monoclinic Ca<sub>4</sub>Cu in C2/m
functional: r²SCAN
plasma energy in r2SCAN: 3.13 eV
resistivity at 300 K of a square wire 8 nm wide in r2SCAN: 44.2 μΩ cm
phonon-limited resistivity at 77 K by Ziman's formula: 4.51 μΩ cm
Drude lifetime of the electrons at 300 K in r2SCAN: 22.7 fs
rise of the phonon-limited resistivity with temperature at 300 K in r2SCAN: 0.345 % per K
ratio of the highest to the lowest resistivity by direction in r2SCAN: 1.25

monoclinic Ag<sub>2</sub>In<sub>2</sub>Se<sub>6</sub>Si in Cc
functional: r2SCAN+rVV10
volume: 25.6 Å³/atom

trigonal AgLa<sub>6</sub>Pd<sub>2</sub> in P-31m
functional: r²SCAN
volume: 35.4 Å³/atom

monoclinic FeGe<sub>2</sub>Mn in P2<sub>1</sub>, double counting: fixed, bands: r2scan, kelvin: 600
functional: r2SCAN+DMFT at 600 K with a fixed double counting
resistivity's change with a tenth of the assumed scattering rate: 2 %
paramagnet's electronic thermal conductivity at 600 K by DMFT: 5.9 W/(m K)